compound & symmetry & system & functional & remark & isotropic hyperfine constant a(²⁹Si) [MHz] & A$_{dip}$(²⁹Si) (A∥ = A$_{iso}$ + 2A_dip) [MHz] \\
\hline
beta-Si$_{3}$N$_{4}$ & P6$_{3}$/m & Ti interstitial ($\mathrm{Ti_{i}}$), charge +2, spin 1, about S6 symmetry, nucleus: Si with 4 N at 1.72 to 1.75 Å, 4.54 Å from the atom with the most spin, mean of 6 alike & PBEsol on HSE06 geometries & the isotropic part lacks core polarization & -0.67 & -0.12 \\
Si & - & substitutional Mg ($\mathrm{Mg_{Si}}$), charge -1, spin 1/2, about C3v symmetry, nucleus: Si with 3 Si at 2.32 to 2.34 Å and 1 Mg at 2.51 Å, 4.17 Å from the atom with the most spin, mean of 3 alike & r2SCAN on HSE06 geometries & rough, as it's sensitive to the k-mesh; the isotropic part lacks core polarization & -12.2 & -3.95 \\
low quartz (SiO$_{2}$) & - & Al-H pair ($\mathrm{Al_{Si}}$–$\mathrm{H_{i}}$), charge +1, spin 1/2, about C1 symmetry, nucleus: Si with 4 O at 1.59 to 1.67 Å, 1.67 Å from the atom with the most spin & DD-PBE0 on HSE06 geometries & HSE06, which gave the structure, may spread the hole too far; the isotropic part lacks core polarization & 28.5 & -0.65 \\
3C-SiC & F-43m & O on C's site next to a vacancy of Si, 3C polytype, charge 0, spin 1, about C3v symmetry, nucleus: Si with 4 C at 1.88 to 1.89 Å, 4.66 Å from the atom with the most spin, mean of 6 alike & HSE06 & the isotropic part lacks core polarization & -1.57 & -0.44 \\
Si$_{2}$N$_{2}$O & Cmc2$_{1}$ & Si-site vacancy ($\mathrm{V_{Si}}$), charge -3, spin 1/2, about C1 symmetry, nucleus: Si with 1 O at 1.63 Å and 3 N at 1.65 to 1.74 Å, 1.65 Å from the atom with the most spin & PBEsol on HSE06 geometries & the isotropic part lacks core polarization & 20.4 & -1.51 \\